Calculated properties

formula	system	theory	remark	result
clean Al(110) surface after addition of 6.7 Cl/nm²	recoil ejection of Al from the surface, kick along the outward normal to the Al atom, which has 7 Al-Al and 2 Al-Cl bonds to the surface and lies 2.08 Å below the highest atom, 0.90 nm² cell at 0 K, one trajectory after a recoil of 8.192 eV, the departing fragment being the kicked atoms with any ligands that hung on them, less any that have broken away	r²SCAN molecular dynamics	-	upward displacement of the departing fragment at t = 143.04 fs 3.58 Å; upward displacement of the departing fragment at t = 162.52 fs 4.01 Å; upward displacement of the departing fragment at t = 188.38 fs 4.59 Å
H/Si(111) (initially one H atop each surface Si) with 5.2 × 10¹⁴ cm⁻² of the H replaced by Br	recoil ejection of SiBr from the surface, kick along the outward normal to the group SiBr as a whole, which has 3 Si-Si bonds to the surface and whose Si lies 2.23 Å below the highest atom, 1.15 nm² cell at 0 K, one trajectory after a recoil of 16.42 eV, the departing fragment being the kicked atoms with any ligands that hung on them, less any that have broken away	r²SCAN molecular dynamics	-	upward displacement of the departing fragment at t = 82.49 fs 3.56 Å; upward displacement of the departing fragment at t = 95.69 fs 4.00 Å
rearranged form of amorphous SiO2 with free OH, then modified (added HF: 5.5 per nm²)	recoil ejection of SiF2 from the surface, kick along the outward normal to the group SiF2 as a whole, which has 2 Si-O bonds to the surface and whose Si lies 2.10 Å below the highest atom, 1.45 nm² cell at 0 K, one trajectory after a recoil of 19.89 eV, the departing fragment being the kicked atoms with any ligands that hung on them, less any that have broken away	r²SCAN molecular dynamics	a learned potential made the glass	upward displacement of the departing fragment at t = 7.09 fs 0.53 Å; upward displacement of the departing fragment at t = 14.27 fs 1.02 Å; upward displacement of the departing fragment at t = 22.92 fs 1.54 Å; upward displacement of the departing fragment at t = 32.37 fs 2.02 Å; upward displacement of the departing fragment at t = 44.34 fs 2.55 Å; upward displacement of the departing fragment at t = 57.84 fs 3.05 Å